Computed values

At the DFT-PBE level, Sr2ZrTiO6 (Fm-3m) (remark: doubtful: it includes the strain energy of another functional's geometry) shows an alloy formation enthalpy from the Pm-3m parent compounds SrTiO3 and SrZrO3 of 1.668 meV/atom.